Simulation summary

Crystal & Space group & Case & Method & Remark & Result \\
\hline
kesterite-type Ag$_2$ZnGeSe$_4$ & - & As replacing Se, 1 out of 16 & mBEEF & - & net spin moment of the cell 1 μB; largest spin moment on one atom 0.249 μB \\
Sr$_2$MnAsO$_6$ & I4/m, No. 87 & neutral missing O atom (site 1 of 2), supercell of 40 atoms & EV93 & - & net spin moment of the cell 18 μB; largest spin moment on one atom 4.026 μB \\
Sr2OTe & Cmcm & Br substituting for Te, 1 in 8 & r²SCAN+D4 & doubtful & net spin moment of the cell 0.325 μB; largest spin moment on one atom 0.005 μB \\
D0c Pt$_3$Al & - & Co replacing Al, 1 out of 8 & DFT (LDA) & doubtful & net spin moment of the cell 3.443 μB \\
Sr4IrO6 & R-3c & V substituting for Ir, 1 in 4 & DFT-PBEsol & - & net spin moment of the cell 2 μB; largest spin moment on one atom 0.396 μB \\
Ga$_2$S$_2$Se & I4$_1$md, No. 109 & Hg replacing Ga, 1 out of 12 & r²SCAN+D3(BJ) & doubtful: the moment doesn't fit the electron count, so bands are partly filled on this k-mesh & net spin moment of the cell 0.869 μB; largest spin moment on one atom 0.227 μB \\
SbSeCl & P6$_3$mc, No. 186 & As replacing Se, 1 out of 18 & r²SCAN+D3(BJ) & doubtful: the moment doesn't fit the electron count, so bands are partly filled on this k-mesh & net spin moment of the cell 0.750 μB; largest spin moment on one atom 0.120 μB \\
SrCu$_2$O$_3$ & Cmmm, No. 65 & Co replacing Cu, 12.5% Co-doped & sX-LDA & - & net spin moment of the cell 2 μB; largest spin moment on one atom 2.790 μB \\